First-principles data

Within r²SCAN with HSE06 band edges, W on the Zr site (W_Zr) in orthorhombic ZWP is found to have an E(+2/+1) - E_VBM of 2.78 eV, an E_CBM - E(+2/+1) of 2.50 eV, an E(+1/0) - E_VBM of 3.68 eV, an E_CBM - E(+1/0) of 1.59 eV, an E(0/-1) - E_VBM of 4.49 eV and an E_CBM - E(0/-1) of 0.79 eV.

BaAgC2O6 (C2/c) was studied in r²SCAN shifted to the HSE06 gap, where its α_dir(589 nm) equals 16 per μm.